[r2SCAN] NiFe₅ in Cmmm (remark: 51% if the elements aren't told apart): area fraction of the dominant facet family in the Wulff shape = 31 %
[r²SCAN+rVV10] Al₂MgLi₃ in I4₁/amd (remark: 43% if the elements aren't told apart): area fraction of the dominant facet family in the Wulff shape = 24 %
[r2SCAN] ZnNi₅Fe₄ in Pmmm (remark: 55% if the elements aren't told apart): area fraction of the dominant facet family in the Wulff shape = 35 %
[r2SCAN] Sc5Hf5Si6 in Amm2 (remark: 33% if the elements aren't told apart): area fraction of the dominant facet family in the Wulff shape = 23 %
[r2SCAN] ReNb₂Ta₃ in Cmmm (remark: 61% if the elements aren't told apart): area fraction of the dominant facet family in the Wulff shape = 38 %
[r²SCAN+rVV10] CuRh₂Mg₃ in P3̄m1 (remark: 57% if the elements aren't told apart): area fraction of the dominant facet family in the Wulff shape = 31 %
[r2SCAN] Fe8Ni in I4/mmm (remark: 44% if the elements aren't told apart): area fraction of the dominant facet family in the Wulff shape = 26 %
[r²SCAN+rVV10] NdCaTe₂ in P4/mmm (remark: 99% if the elements aren't told apart): area fraction of the dominant facet family in the Wulff shape = 67 %
[r²SCAN+rVV10] Cd₂AgLi₉ in P3̄m1 (remark: 34% if the elements aren't told apart): area fraction of the dominant facet family in the Wulff shape = 26 %
[r²SCAN+rVV10] La₃CaTe₄ in Cmmm (remark: 100% if the elements aren't told apart): area fraction of the dominant facet family in the Wulff shape = 68 %
[r2SCAN] Zr8O3N in C2/m (remark: 55% if the elements aren't told apart): area fraction of the dominant facet family in the Wulff shape = 40.2 %
[r2SCAN] Co5Ga in C2/m (remark: 56% if the elements aren't told apart): area fraction of the dominant facet family in the Wulff shape = 29 %